{"formula": "Al2Au", "sg": "Fm-3m", "case": "suspended (100)-oriented film, 2.9 nm in thickness,, 19 atomic layers, Al-terminated on both sides, T = 300 K, transport along [001]", "xc": "DFT (r2SCAN)", "remark": "not checked against measurements", "ballistic conductance per width [G₀/nm]": 28.1, "ballistic conductance per cross-sectional area [×10¹⁵ S/m²]": 0.750, "ratio to the bulk's ballistic conductance per area": 1.02, "ratio to the bulk's conductivity (at the same constant relaxation time)": 0.866}
{"formula": "RuSi", "sg": "Pm-3m", "case": "suspended (110)-oriented film, 1.86 nm in thickness,, number of atomic layers: 9, T: 300 K, transport axis: [001]", "xc": "DFT (r2SCAN)", "remark": "not checked against measurements", "ballistic conductance per width [G₀/nm]": 15.8, "ballistic conductance per cross-sectional area [×10¹⁵ S/m²]": 0.660, "ratio to the bulk's ballistic conductance per area": 1.52, "ratio to the bulk's conductivity (at the same constant relaxation time)": 1.07}
{"formula": "CuAl2", "sg": "I4/mcm", "case": "free-standing 3.11 nm thick (110) film, 29 atomic layers, both faces Al-terminated and cut 1.35 Å above the next Al layer, with 4.9 N atoms/nm² adsorbed in an ordered layer on the top face, 300 K, current along [1-1-1]", "xc": "RPBE on rescaled r2SCAN geometries", "remark": "not checked against measurements", "ballistic conductance per width [G₀/nm]": 23.9, "ballistic conductance per cross-sectional area [×10¹⁵ S/m²]": 0.585, "ratio to the bulk's ballistic conductance per area": 0.602, "ratio to the bulk's conductivity (at the same constant relaxation time)": 0.414, "ratio to the clean film's ballistic conductance (along the same crystal direction)": 0.730}
{"formula": "Mo2N", "sg": "I41/amd", "case": "suspended (100)-oriented film, 0.85 nm in thickness,, number of atomic layers: 4, T: 300 K, transport axis: [010]", "xc": "RPBE on rescaled r2SCAN geometries", "remark": "not checked against measurements", "ballistic conductance per width (Fermi level shifted by -0.2 eV) [G₀/nm]": 9.02, "ballistic conductance per width (Fermi level shifted by -0.1 eV) [G₀/nm]": 6.74, "ballistic conductance per width (Fermi level shifted by +0.1 eV) [G₀/nm]": 6.38, "ballistic conductance per width (Fermi level shifted by +0.2 eV) [G₀/nm]": 7.11}
{"formula": "NbAs", "sg": "I41md", "case": "suspended (001)-oriented film, 2.95 nm in thickness,, 20 atomic planes, different top and bottom terminations (top: Nb), ordered array of 8.3 F adatoms per nm² on the upper surface, at 300 K, current flow in the poorer-conducting in-plane ⟨100⟩ direction", "xc": "RPBE on rescaled r2SCAN geometries", "remark": "not checked against measurements", "ballistic conductance per width [G₀/nm]": 5.45, "ballistic conductance per cross-sectional area [×10¹⁵ S/m²]": 0.142, "ratio to the bulk's ballistic conductance per area": 2.66, "ratio to the bulk's conductivity (at the same constant relaxation time)": 1.78, "ratio to the clean film's ballistic conductance (along the same crystal direction)": 0.715}
{"formula": "MoP", "sg": "P-6m2", "case": "suspended (0001)-oriented film, 3.02 nm in thickness,, 19 atomic layers thick, Mo-terminated top and bottom, top side covered with 5.5 ordered F adatoms per nm², current in the [11-20] direction at 300 K", "xc": "DFT (r2SCAN)", "remark": "not checked against measurements", "ballistic conductance per width (Fermi level shifted by -0.2 eV) [G₀/nm]": 20.1, "ballistic conductance per width (Fermi level shifted by -0.1 eV) [G₀/nm]": 21.1, "ballistic conductance per width (Fermi level shifted by +0.1 eV) [G₀/nm]": 19.7, "ballistic conductance per width (Fermi level shifted by +0.2 eV) [G₀/nm]": 20.0}
{"formula": "NbP", "sg": "I41md", "case": "suspended (100)-oriented film, 1.84 nm in thickness,, number of atomic layers: 11, T: 300 K, transport axis: [001]", "xc": "RPBE on rescaled r2SCAN geometries", "remark": "not checked against measurements; functionals differ widely on its moments; very sensitive to the Fermi level; another spin state competes", "ballistic conductance per width [G₀/nm]": 1.49, "ballistic conductance per cross-sectional area [×10¹⁵ S/m²]": 0.0626, "ratio to the bulk's ballistic conductance per area": 2.38, "ratio to the bulk's conductivity (at the same constant relaxation time)": 1.09}
{"formula": "TaC", "sg": "Fm-3m", "case": "suspended (110)-oriented film, 0.63 nm in thickness,, number of atomic layers: 4, T: 300 K, transport axis: [1-10]", "xc": "RPBE on rescaled r2SCAN geometries", "remark": "not checked against measurements", "ballistic conductance per width (Fermi level shifted by -0.2 eV) [G₀/nm]": 6.22, "ballistic conductance per width (Fermi level shifted by -0.1 eV) [G₀/nm]": 6.24, "ballistic conductance per width (Fermi level shifted by +0.1 eV) [G₀/nm]": 5.79, "ballistic conductance per width (Fermi level shifted by +0.2 eV) [G₀/nm]": 5.64}
{"formula": "OsSi", "sg": "Pm-3m", "case": "suspended (111)-oriented film, 1.1 nm in thickness,, 13 atomic layers, Si-terminated on both sides, T = 300 K, transport along [10-1]", "xc": "PBEsol + non-self-consistent spin-orbit coupling on rescaled r2SCAN geometries", "remark": "not checked against measurements", "ballistic conductance per width (Fermi level shifted by -0.2 eV) [G₀/nm]": 9.14, "ballistic conductance per width (Fermi level shifted by -0.1 eV) [G₀/nm]": 9.23, "ballistic conductance per width (Fermi level shifted by +0.1 eV) [G₀/nm]": 6.32, "ballistic conductance per width (Fermi level shifted by +0.2 eV) [G₀/nm]": 5.65}
{"formula": "Al2Pt", "sg": "Fm-3m", "case": "suspended (110)-oriented film, 2.92 nm in thickness,, number of atomic layers: 14, T: 300 K, transport axis: [001]", "xc": "RPBE on rescaled r2SCAN geometries", "remark": "not checked against measurements", "ballistic conductance per width (Fermi level shifted by -0.2 eV) [G₀/nm]": 27.3, "ballistic conductance per width (Fermi level shifted by -0.1 eV) [G₀/nm]": 27.6, "ballistic conductance per width (Fermi level shifted by +0.1 eV) [G₀/nm]": 25.5, "ballistic conductance per width (Fermi level shifted by +0.2 eV) [G₀/nm]": 27.3}
{"formula": "Ta2N", "sg": "P-3m1", "case": "suspended (0001)-oriented film, 1.96 nm in thickness,, slab of 12 atomic planes cleaved to leave Ta 1.26 Å above the underlying N plane on each face, conduction along [1-100] at 300 K", "xc": "DFT (r2SCAN)", "remark": "not checked against measurements", "ballistic conductance per width (Fermi level shifted by -0.2 eV) [G₀/nm]": 12.8, "ballistic conductance per width (Fermi level shifted by -0.1 eV) [G₀/nm]": 14.1, "ballistic conductance per width (Fermi level shifted by +0.1 eV) [G₀/nm]": 14.4, "ballistic conductance per width (Fermi level shifted by +0.2 eV) [G₀/nm]": 14.7}
{"formula": "Ti", "sg": "P63/mmc", "case": "free-standing 2.32 nm thick (0001) film, 10 atomic layers, 300 K, current along [11-20]", "xc": "PBEsol on rescaled r2SCAN geometries", "remark": "not checked against measurements; functionals differ widely on its moments", "ballistic conductance per width [G₀/nm]": 23.5, "ballistic conductance per cross-sectional area [×10¹⁵ S/m²]": 0.794, "ratio to the bulk's ballistic conductance per area": 1.22, "ratio to the bulk's conductivity (at the same constant relaxation time)": 1.00, "share of the ballistic conductance in the majority spin channel [%]": 49}